DFT results

Stillinger-Weber (force field) gives Zn2Hg2Se2TeS in #160 a modulus of rigidity (Hill average) of 25.30 GPa, a Hill Young's modulus EH of 67.40 GPa, an elastic modulus C11 of 107.6 GPa, an elastic modulus C12 of 53.30 GPa, an elastic modulus C13 of 44.53 GPa and an elastic modulus C33 of 103.0 GPa.